DFT results

1. Ge₅Si (Imm2, orthorhombic): r²SCAN calculated electronic band gap 0.65 eV
2. B20 RuGe (P2₁3, cubic): PBEsol mean atomic volume 14.1 Å3/atom
3. PtCoOSe (R3m), (11-20) surface, 4.7 Å film: revPBE electronic density of states near the Fermi level (within about 0.2 eV) 0.905 states/eV per atom
4. m-ZrO₂(001) surface, slab thickness = 5.2 Å: MACE-MPA-0+D3(BJ) (machine-learned potential) surface energy γ 1.27 J/m^2; vs experiment: ZrO2 (monoclinic, P21/c): mean surface energy = 2.9 J/m² (surface enthalpy, hydrated surface, averaged over facets, calorimetry on nanoparticles)
5. MgSn2O3 (C2/m), sheet, 2 layers: PBE+D3(BJ) hole conductivity effective mass (directional harmonic mean) 1.719 m₀
6. ZrGe (P63/mmc), (10-10) surface, 13.2 Å film: PBE work function Φ 4.32 eV
7. Al₂GaBAs₄ (Cm, monoclinic), neutral Al-site vacancy (site 2 of 2), calculated in a cell of 32 atoms: PBEsol (remark: doubtful) total spin magnetic moment of the cell 0.926 μ_B
8. CdCl2-type NiCl₂ (R3̄m, rhombohedral), (0001) biaxial strain, ε_∥ = -4.5%: PBE largest local magnetic moment (spin contribution) 1.449 μ_B; vs experiment: unstrained NiCl2 (CdCl2 type, R-3m): ordered moment = 2.11 μB (for Ni)